Simulation summary

With DFT (r2SCAN), we obtain for Pb substituting for Cu in delafossite CuAlO2 (space group R-3m) (11.1% Pb) a net spin moment of the cell of 0.930 μB and a largest spin moment on one atom of 0.073 μB. With TM, we obtain for HfZr<sub>4</sub>C<sub>5</sub> (space group C2/m) a density of states within about 0.4 eV of the Fermi level of 0.158 states/eV per atom. With PBE0@PBE, we obtain for InAl<sub>3</sub>Ga<sub>2</sub>PAs<sub>5</sub> (space group Cm) a computed band gap of 2.4 eV. Calculations on the (11-20) face of BaBi<sub>2</sub>O<sub>6</sub> (space group P-31m) (8.4 Å film) with hybrid DFT (HSE06) yield a computed smallest direct gap of 2.668 eV. Measurements on bulk BaBi2O6 (P-31m) find an optical gap of 2.6 eV (diffuse reflectance).